Within RPBE ΔSCF on r²SCAN+rVV10 geometries, a Cl atom (bonded to Ti) of intact adsorbed TiCl4 on bare NiSi (010) substrate (Pnma axes, b < a, c) (θ = 0.89 nm⁻²) (remark: its lab check passed, but had no case like this; the thin slab distorts; the surface is metastable, as it has a lower form; may be in another magnetic state; at best metastable, as a reacted form is lower) is found to have a BE(Cl 2p3/2) relative to the Fermi edge with single-line experimental calibration of 198.23 eV.
Within HSE06 ΔSCF on r²SCAN+rVV10 geometries, a Cl atom (bonded to Hf; accepting an H bond from N; one of 4 alike) of intact adsorbed HfCl4 on AlN(0001) surface with 3/4 of the topmost Al atoms terminated by NH2 and the remaining 1/4 by NH3 (θ = 1.00 nm⁻²) (remark: its lab check passed, but had no case like this; the slab has an unscreened polarization field; the slab's own field lowers the top's lines by roughly 0.55 eV against the substrate's) is found to have a Cl 2p3/2 binding energy (referenced to the vacuum level of the adsorbate-free surface, calibrated to one measured line) of 201.44 eV.
Within r²SCAN ΔSCF on r²SCAN+rVV10 geometries, a Cl atom (bonded to Al; accepting an H bond from O; one of 2 alike) of intact adsorbed AlCl3 on HfO2 (amorphous, 6.7 surface OH per nm²) (θ = 0.84 nm⁻²) (remark: its lab check passed, but had no case like this; one small patch, and a learned potential made the glass; a bond of the surface opens) is found to have a Cl 2p3/2 binding energy (referenced to the vacuum level of the adsorbate-free surface, calibrated to one measured line) of 204.14 eV.
Within r²SCAN ΔSCF on r²SCAN+rVV10 geometries, a Cl atom (bonded to Sn; one of 2 alike) of gaseous tin dichloride (SnCl2) (isolated, in vacuum) is found to have a Cl 2p3/2 binding energy (referenced to the vacuum level, calibrated to one measured line) of 205.16 eV, a chemical shift ΔEb of the chlorine 2p3/2 binding energy relative to chlorine bonded to hydrogen in HCl vapour of -2.23 eV, an initial-state term of ΔEB(Cl 2p3/2) relative to Cl attached to H in HCl gas of -0.65 eV and a final-state contribution to the Cl 2p3/2 core-level shift relative to Cl bonded to H in gas-phase HCl of -1.58 eV.